Simulation summary

crystal & symmetry & system & method & result \\
\hline
Mn$_{2}$InB$_{2}$ & Cmmm & under +3.6% shear between [001] and [100] & DFT (PBEsol) & mean distance to the nearest neighbour 2.048 Å; shortest distance from In to its first shell of neighbours 2.619 Å; longest distance from In to its first shell of neighbours 2.879 Å \\
MnFePtNi$_{5}$ & Pmm2 & in the MnFeCoNi$_{5}$ lattice & DFT (PBEsol) & mean distance to the nearest neighbour 2.423 Å; mean distance from the Pt site to its 12 nearest neighbours 2.509 Å \\
InGaO3 & R32 & +2% biaxial strain in the (0001) plane, other dimensions held & DFT (PBEsol) & mean distance to the nearest neighbour 2.061 Å; shortest distance from In to its first shell of neighbours 2.122 Å; longest distance from In to its first shell of neighbours 2.306 Å \\
W2N & P-3m1 & on the lattice of Ta2N & DFT (PBEsol) & mean distance to the nearest neighbour 2.176 Å; mean distance from the W site to its 3 nearest neighbours 2.176 Å \\
thallium bismuth sulfide & R$\bar{3}$m & ε = -3.6% along [11$\bar{2}$0], all other strain components zero & DFT (PBEsol) & mean distance to the nearest neighbour 2.863 Å; shortest distance from Bi to its first shell of neighbours 2.798 Å; longest distance from Bi to its first shell of neighbours 2.826 Å \\
InGaP$_{2}$ & R3m & in the InGaAs$_{2}$ lattice & DFT (PBEsol) & mean distance to the nearest neighbour 2.493 Å; mean distance from the P site to its 4 nearest neighbours 2.549 Å \\
monoclinic copper germanium sulfide & - & ε$_{biax}$ = +2% in the (001) plane, all other strains zero & DFT (PBEsol) & mean distance to the nearest neighbour 2.268 Å; shortest distance from S to its first shell of neighbours 2.244 Å; longest distance from S to its first shell of neighbours 2.367 Å \\
CsHgSe & Cmcm & in the CsAuSe lattice & DFT (r2SCAN) & mean distance to the nearest neighbour 3.004 Å; mean distance from the Hg site to its 2 nearest neighbours 2.807 Å \\
Nb2WMoSe8 & Pmm2 & +1% biaxial strain in the (010) plane, other dimensions held & r2SCAN+D3(BJ) & mean distance to the nearest neighbour 2.551 Å; shortest distance from Se to its first shell of neighbours 2.531 Å; longest distance from Se to its first shell of neighbours 2.614 Å \\
HfSi$_{2}$N$_{4}$ & R3m & ε$_{biax}$ = -3% in the (11$\bar{2}$0) plane, all other strains zero & DFT (PBEsol) & mean distance to the nearest neighbour 1.840 Å; shortest distance from Hf to its first shell of neighbours 1.945 Å; longest distance from Hf to its first shell of neighbours 2.086 Å \\
BaPbTi2O6 & Pmm2 & on the lattice of BaPbSn2O6 & DFT (PBEsol) & mean distance to the nearest neighbour 2.067 Å; mean distance from the Ti site to its 6 nearest neighbours 2.069 Å \\
aluminum tantalate & P$\bar{4}$m2 & in the ScTaO$_{4}$ lattice & DFT (PBE) & mean distance to the nearest neighbour 1.954 Å; mean distance from the Al site to its 4 nearest neighbours 1.961 Å \\
WAs & I4$_{1}$md & in the NbAs lattice & DFT (PBEsol) & mean distance to the nearest neighbour 2.605 Å; mean distance from the W site to its 6 nearest neighbours 2.607 Å \\
Ti3GeO8 & P4/mmm & on the lattice of Hf3GeO8 & DFT (PBE) & mean distance to the nearest neighbour 2.176 Å; mean distance from the Ti site to its 8 nearest neighbours 2.176 Å \\
sodium bismuth sulfide & I4$_{1}$/amd & ε$_{biax}$ = +3% in the (001) plane, all other strains zero & DFT (PBEsol) & mean distance to the nearest neighbour 2.819 Å; shortest distance from Bi to its first shell of neighbours 2.793 Å; longest distance from Bi to its first shell of neighbours 2.897 Å \\
Ni$_{4}$AuCuSn$_{2}$ & Amm2 & ε = +1% along [100], all other strain components zero & DFT (PBEsol) & mean distance to the nearest neighbour 2.568 Å; shortest distance from Cu to its first shell of neighbours 2.553 Å; longest distance from Cu to its first shell of neighbours 2.821 Å \\
MgCdZn$_{2}$O$_{4}$ & Pm & ε$_{biax}$ = +3% in the (100) plane, all other strains zero & DFT (PBE) & mean distance to the nearest neighbour 2.065 Å; shortest distance from Zn to its first shell of neighbours 2.034 Å; longest distance from Zn to its first shell of neighbours 2.072 Å \\
CaBaSn2O6 & P4/mmm & on the lattice of CaPbSn2O6 & DFT (r2SCAN) & mean distance to the nearest neighbour 2.180 Å; mean distance from the Ba site to its 12 nearest neighbours 2.907 Å \\
Zr$_{4}$Al$_{3}$C$_{6}$ & P6$_{3}$/mmc & under +2.4% shear between [0001] and [11$\bar{2}$0] & DFT (PBEsol) & mean distance to the nearest neighbour 2.152 Å; shortest distance from Al to its first shell of neighbours 1.923 Å; longest distance from Al to its first shell of neighbours 2.056 Å \\
hexagonal Laves phase TaCr$_{2}$ & - & ε$_{biax}$ = +2.4% in the (11$\bar{2}$0) plane, all other strains zero & DFT (PBE) & mean distance to the nearest neighbour 2.586 Å; shortest distance from Ta to its first shell of neighbours 2.880 Å; longest distance from Ta to its first shell of neighbours 3.127 Å \\
RuNiAl2 & P4/mmm & +1.6% biaxial strain in the (001) plane, other dimensions held & DFT (PBE) & mean distance to the nearest neighbour 2.585 Å; shortest distance from Al to its first shell of neighbours 2.582 Å; longest distance from Al to its first shell of neighbours 3.050 Å \\
TiPtSi & Pnma & in the TiCoSi lattice & DFT (PBEsol) & mean distance to the nearest neighbour 2.317 Å; mean distance from the Pt site to its 4 nearest neighbours 2.321 Å \\
SbGaSe$_{2}$Te & Cm & ε = +3.6% along [001], all other strain components zero & PBE+D3(BJ) & mean distance to the nearest neighbour 2.734 Å; shortest distance from Ga to its first shell of neighbours 2.617 Å \\
HfSn$_{2}$S$_{5}$Se & - & two-dimensional crystal, +0.75% in-plane biaxial strain & DFT (r2SCAN) & mean distance to the nearest neighbour 2.574 Å; height between the outermost atoms 3.087 Å; shortest distance from Se to its first shell of neighbours 2.665 Å; longest distance from Se to its first shell of neighbours 2.762 Å \\
Ge$_{4}$S$_{3}$SeTe$_{4}$ & P3m1 & in the Sn$_{4}$S$_{3}$SeTe$_{4}$ lattice & rev-vdW-DF2 & mean distance to the nearest neighbour 2.742 Å; mean distance from the Ge site to its 6 nearest neighbours 2.867 Å \\
IrInP & F-43m & on the lattice of IrInAs & DFT (r2SCAN) & mean distance to the nearest neighbour 2.679 Å; mean distance from the P site to its 4 nearest neighbours 2.679 Å \\
HZO & P4/nbm & in the HfTiO$_{4}$ lattice & DFT (r2SCAN) & mean distance to the nearest neighbour 2.060 Å; mean distance from the Zr site to its 4 nearest neighbours 2.042 Å \\
MnFePd$_{6}$ & P4/mmm & in the MnFeNi$_{6}$ lattice & DFT (PBE) & mean distance to the nearest neighbour 2.508 Å; mean distance from the Pd site to its 12 nearest neighbours 2.515 Å \\
Sc3InN4 & Pmmm & +1.5% shear strain between [100] and [010] & DFT (PBE) & mean distance to the nearest neighbour 2.261 Å; shortest distance from Sc to its first shell of neighbours 2.229 Å; longest distance from Sc to its first shell of neighbours 2.291 Å \\
Ti$_{2}$AlC & P6$_{3}$/mmc & in the V$_{2}$AlC lattice & DFT (PBE) & mean distance to the nearest neighbour 2.204 Å; mean distance from the Ti site to its 3 nearest neighbours 2.034 Å \\
Li$_{4}$SrSe$_{2}$Br$_{2}$ & P4/mmm & ε = +1.5% along [110], all other strain components zero & DFT (PBE) & mean distance to the nearest neighbour 2.655 Å; shortest distance from Br to its first shell of neighbours 2.888 Å; longest distance from Br to its first shell of neighbours 3.269 Å \\
WVS4 & - & sheet, -1.5% biaxial strain in its plane & DFT (PBE) & mean distance to the nearest neighbour 2.362 Å; height between the outermost atoms 3.080 Å; shortest distance from V to its first shell of neighbours 2.345 Å; longest distance from V to its first shell of neighbours 2.377 Å \\